crystal  system  method  remark  result
Ga_Ge substitutional impurity at the NiGe(001)∥Ge(001) interface  sheet concentration of 1.03×10¹⁴ atoms/cm²  HSE06  the contact is strongly strained; an idealized interface; the same calculation in r2SCAN failed its lab check  energy relative to the main interface site (in place of Ge, in the interior of Ge) 0.77 eV; energy relative to the main interface site (in place of Ge, in the third atomic layer of Ge) 0.41 eV; energy relative to the main interface site (in place of Ge, in the second atomic layer of NiGe) 0.00 eV; energy relative to the main interface site (in place of Ge, in the third atomic layer of NiGe) 0.22 eV; energy relative to the main interface site (in place of Ge, in the interior of NiGe) 0.29 eV
Pm-3m PrMg (100)/Fm-3m Cu (100)  -  r²SCAN+rVV10  -  work of separation 2.33 J/m²; shortest distance across 2.78 Å; contact potential -1.99 eV
Si (001) contacted by CoSi, with interfacial Pd  -  r2SCAN  -  interface energy 1.24 J/m²
Pnnm Pd2B (101)/I41/amd TiO2 (101)  -  r²SCAN+rVV10  this method failed a lab check: work of separation  work of separation 0.92 J/m²